Simulation summary

| Formula | Symmetry | Case | Theory | Calculated band gap [eV] |
|---|---|---|---|---|
| Mg$_{3}$Y$_{4}$Al | #123 | - | mBEEF | 0.00 |
| nickel germanate | #227 | -2% equibiaxial strain in (001) | HSE06 | 3.80 |